{"formula": "gas-phase BCl3 addition to Nb((CH3)3CN)(N(CH3)2)3 forming Nb(BCl2NC(CH3)3)(N(CH3)2)3Cl", "xc": "r2SCAN-D4//ωB97X-D3(BJ)", "remark": "not checked against measurements; a species has a lower, rearranged form", "ΔH of reaction at 298 K [kJ/mol]": -151.6}
{"formula": "exchange reaction NbF5(g) + SiCl(CH3)3(g) → NbClF4(g) + SiF(CH3)3(g)", "xc": "PW6B95-D3(BJ)//ωB97X-D3(BJ)", "remark": "not checked against measurements", "ΔH of reaction at 298 K [kJ/mol]": -14.4}
{"formula": "gas-phase abstraction pathway from NiCl2 + SiCl3 to NiCl + SiCl4", "xc": "r2SCAN-D4//ωB97X-D3(BJ)", "remark": "the same calculation in ωB97M-V missed its lab check on transition metals' reaction enthalpies", "ΔH of reaction at 298 K [kJ/mol]": -41.7}
{"formula": "gas-phase protolysis RhCp(CO)2 + CH3C(O)OH → Rh(CH3C(O)O)(CO)2 + CpH", "xc": "CCSD(T)//ωB97X-D3(BJ)", "remark": "the same calculation in ωB97M-V missed its lab check on transition metals' reaction enthalpies", "ΔH of reaction at 298 K [kJ/mol]": 65.7}
{"formula": "the gas-phase protolysis MoBr4 + H2O2 → Mo(OOH)Br3 + HBr", "xc": "CCSD(T)//ωB97X-D3(BJ)", "remark": "the same calculation in ωB97M-V missed its lab check on transition metals' reaction enthalpies", "ΔH of reaction at 298 K [kJ/mol]": 3.6}
{"formula": "exchange reaction NbH3Cl2(g) + AlH3(g) → NbH4Cl(g) + AlH2Cl(g)", "xc": "PW6B95-D3(BJ)//ωB97X-D3(BJ)", "remark": "not checked against measurements", "ΔH of reaction at 298 K [kJ/mol]": 48.8}
{"formula": "gas-phase ligand exchange Cu(acac)2 + SiH(CH3)3 → CuH(acac) + Si(CH3)3(OC(CH3)(CHC(CH3)(O)))", "case": "acac: acetylacetonate", "xc": "ωB97M-V//ωB97X-D3(BJ)", "remark": "not checked against measurements", "ΔH of reaction at 298 K [kJ/mol]": 91.6, "molar Gibbs energy change on reaction at 100 °C and a pressure of 1 bar [kJ/mol]": 77.3, "molar Gibbs energy change on reaction at 200 °C and a pressure of 1 bar [kJ/mol]": 73.6, "molar Gibbs energy change on reaction at 300 °C and a pressure of 1 bar [kJ/mol]": 69.9, "molar Gibbs energy change on reaction at 400 °C and a pressure of 1 bar [kJ/mol]": 66.2}
{"formula": "gas-phase formation of MoCl2F3 and HCl from MoCl3F2 and HF by protonolysis", "xc": "PBE0-D3(BJ)//ωB97X-D3(BJ)", "remark": "the same calculation in ωB97M-V missed its lab check on transition metals' reaction enthalpies", "ΔH of reaction at 298 K [kJ/mol]": 2.2}
{"formula": "homogeneous gas reaction AlCl3 + GeH2 → Al(GeH2Cl)Cl2 (bond insertion)", "xc": "CCSD(T)//ωB97X-D3(BJ)", "remark": "the bond is only partly broken in the product", "ΔH of reaction at 298 K [kJ/mol]": -116.3}
{"formula": "gas-phase formation of Pt(CH3O)2(CO)2 and HCl from Pt(CH3O)Cl(CO)2 and CH3OH by protonolysis", "xc": "CCSD(T)//ωB97X-D3(BJ)", "remark": "the same calculation in ωB97M-V missed its lab check on transition metals' reaction enthalpies", "ΔH of reaction at 298 K [kJ/mol]": 75.8}
{"formula": "exchange reaction Ga(C2H5)3(g) + GeH4(g) → GaH(C2H5)2(g) + GeH3CH2CH3(g)", "xc": "PW6B95-D3(BJ)//ωB97X-D3(BJ)", "remark": "not checked against measurements", "ΔH of reaction at 298 K [kJ/mol]": -0.4}
{"formula": "the gas-phase silylation WOF4 + Si2Cl6 → WO(SiCl3)F3 + SiCl3F", "xc": "r2SCAN-D4//ωB97X-D3(BJ)", "remark": "not checked against measurements", "ΔH of reaction at 298 K [kJ/mol]": -2.1}